Calculated properties

## amorphous InGaZnO4 quenched at 3 K/ps, O vacancy (charge +1; the missing O was bonded to 3 Ga; nearest metals Ga at 1.9 Å, Ga at 1.9 Å, Ga at 2.2 Å, Ga at 2.9 Å and Zn at 3.4 Å)
DFT (r2SCAN) results
remark: not checked against measurements; a learned potential made the glass; this form is never the stable one in HSE06
standard deviation of the whole ESR pattern from In, Ga and H hyperfine splittings: 55.1 mT
standard deviation of the whole ESR pattern from In, Ga and H hyperfine splittings (without the nucleus that adds most): 10.5 mT
participation ratio of the spin (as a share of a cell of about 170 atoms): 0.048